Simulation summary

compound; system; functional; remark; infrared intensity (per cell, summed over both in-plane directions) [km/mol]
α-cristobalite SiO2(101) with 4.9 single silanols per nm²; "band of the C-C stretch of CH bonded to two C and Hf (the higher in wavenumber of 2 such; 2 modes per cell) at the reacting site before the step O-Hf(C5H5)(OH)2* + H2O → O-Hf(OH)3* + CpH (earlier: HfCp(NMe2)3 binds at O-H and loses NMe2 as HNMe2, then H2O replaces the grafted group's NMe2 with OH, releasing HNMe2 (twice)), 1.6 nm² cell"; GGA-PBEsol; "not checked against measurements; rough, from few k-points"; 0.4